Computed values

Calculations on the (010) facet of CdZnO<sub>2</sub> (Pna2<sub>1</sub>) (13.7 Å thick) with HLE16 yield a valence band maximum below the vacuum level of 7.14 eV.